orthorhombic MoNi3P2 in Pmc21, No. 26; DFT-r2SCAN; absorption cross section per particle volume (C_abs/V) for a small sphere immersed in water, 400 to 700 nm 13 μm²/μm³; absorption cross section per particle volume (C_abs/V) for a small sphere immersed in water, 700 to 1350 nm 4.7 μm²/μm³
orthorhombic NbNi3Au2 in Cmmm, No. 65; DFT-r2SCAN; absorption cross section per particle volume (C_abs/V) for a small sphere immersed in water, 400 to 700 nm 9.0 μm²/μm³; absorption cross section per particle volume (C_abs/V) for a small sphere immersed in water, 700 to 1350 nm 2.9 μm²/μm³
MoCr5Si2 in P-4m2; DFT-r2SCAN; absorption cross section per particle volume (C_abs/V) for a small sphere immersed in water, 400 to 700 nm 9.2 μm²/μm³; absorption cross section per particle volume (C_abs/V) for a small sphere immersed in water, 700 to 1350 nm 3.3 μm²/μm³
Hf4C2SeS in P-6m2; DFT-r2SCAN; absorption cross section per particle volume (C_abs/V) for a small sphere immersed in water, 400 to 700 nm 21 μm²/μm³; absorption cross section per particle volume (C_abs/V) for a small sphere immersed in water, 700 to 1350 nm 5.3 μm²/μm³
trigonal La3SeS2 in P-3m1, No. 164; r²SCAN+rVV10; absorption cross section per particle volume (C_abs/V) for a small sphere immersed in water, 400 to 700 nm 43 μm²/μm³; absorption cross section per particle volume (C_abs/V) for a small sphere immersed in water, 700 to 1350 nm 12 μm²/μm³
tetragonal ScNi2As2 in P4/nmm, No. 129; DFT-r2SCAN; absorption cross section per particle volume (C_abs/V) for a small sphere immersed in water, 400 to 700 nm 17 μm²/μm³; absorption cross section per particle volume (C_abs/V) for a small sphere immersed in water, 700 to 1350 nm 4.4 μm²/μm³
Au7Al5 in C2/m; DFT-r2SCAN; absorption cross section per particle volume (C_abs/V) for a small sphere immersed in water, 400 to 700 nm 12 μm²/μm³; absorption cross section per particle volume (C_abs/V) for a small sphere immersed in water, 700 to 1350 nm 3.3 μm²/μm³
tetragonal Zr2Al3 in P4/m, No. 83; DFT-r2SCAN; absorption cross section per particle volume (C_abs/V) for a small sphere immersed in water, 400 to 700 nm 14 μm²/μm³; absorption cross section per particle volume (C_abs/V) for a small sphere immersed in water, 700 to 1350 nm 5.2 μm²/μm³